Within the study of a defect (r2SCAN+rVV10, against HSE06's band edges), interstitial H in Mo2SiTeSe3S2 (P21/c) is found to have a defect's formation energy in mid-gap, under the growth that favours it of 1.37 eV. Si_P in BPH (P63mc) was studied in the study of a defect (r2SCAN, against HSE06's band edges), where its defect's formation energy in mid-gap, under the growth that favours it equals 0.98 eV. Al_P in BeMgSi2P4 (I-4) was studied in the study of a defect (r2SCAN, against HSE06's band edges), where its defect's formation energy in mid-gap, under the growth that favours it equals 2.99 eV. Within the study of a defect (r2SCAN, against HSE06's band edges, with one trapped carrier's self-interaction removed), Na_Sr in Sr3B2N4 (Pm-3m) is found to have a defect's formation energy in mid-gap, under the growth that favours it of 1.46 eV. Within the study of a defect (r2SCAN, against HSE06's band edges), H_i in 4H-GaAs is found to have a defect's formation energy in mid-gap, under the growth that favours it of 2.17 eV. Within the study of a defect (r2SCAN+rVV10, against HSE06's band edges), interstitial H in Ruddlesden–Popper Cs2SnI2Cl2 (I4/mmm) is found to have a defect's formation energy in mid-gap, under the growth that favours it of 1.87 eV and a formation energy of interstitial H⁺ at the valence-band top of 1.24 eV. P on S's site in Ag3Al5S9 (Cc) was studied in the study of a defect (r2SCAN+rVV10, against HSE06's band edges, with one trapped carrier's self-interaction removed), where its defect's formation energy in mid-gap, under the growth that favours it equals -0.29 eV. N_Se in Al2InZnAsSe4 (P1) was studied in the study of a defect (r2SCAN+rVV10, against HSE06's band edges, with one trapped carrier's self-interaction removed), where its defect's formation energy in mid-gap, under the growth that favours it equals 2.17 eV. Li_Be in Be4Mg3Te7 (P3m1) was studied in the study of a defect (r2SCAN, against HSE06's band edges), where its defect's formation energy in mid-gap, under the growth that favours it equals -1.65 eV. Within the study of a defect (r2SCAN+rVV10, against HSE06's band edges), H_i in SnMgPb2Ca2Te6 (C2/m) is found to have a defect's formation energy in mid-gap, under the growth that favours it of 1.67 eV. H_i in Be3Hg2Cu2SiTe8 (C2) was studied in the study of a defect (r2SCAN, against HSE06's band edges), where its defect's formation energy in mid-gap, under the growth that favours it equals 1.36 eV. Within the study of a defect (r2SCAN+rVV10, against HSE06's band edges), H_i in MgCu2GeTe4 (I-42m) is found to have a defect's formation energy in mid-gap, under the growth that favours it of 1.79 eV. Within the study of a defect (r2SCAN, against HSE06's band edges), interstitial H in CuZn2GaTe4 (I-4) is found to have a defect's formation energy in mid-gap, under the growth that favours it of 2.00 eV. H_i in ordered ZnTe0.5Se0.5 (I-42d) was studied in the study of a defect (r2SCAN, against HSE06's band edges), where its defect's formation energy in mid-gap, under the growth that favours it equals 2.14 eV. H_i in Al2BeHg3Cu2Te8 (P-4) was studied in the study of a defect (r2SCAN+rVV10, against HSE06's band edges), where its defect's formation energy in mid-gap, under the growth that favours it equals 1.67 eV. H_i in Al3Zn2Cd2Cu3Te8Se2 (P1) was studied in the study of a defect (r2SCAN, against HSE06's band edges), where its defect's formation energy in mid-gap, under the growth that favours it equals 1.45 eV.